Simulation summary

crystal; symmetry; system; theory; remark; formation energy [eV]
orthorhombic Ni3AgCu2Sn2; Cmmm; neutral Sn-on-Cu antisite defect (next to 8 Ni and 4 Sn), 32-atom cell, from the pure elements; PET-OMAD-S (machine-learned potential); -; 0.90
La2H5; I41/amd; neutral La vacancy, 28-atom cell, La-rich; LDA; doubtful: it includes the strain energy of another functional's geometry; 3.56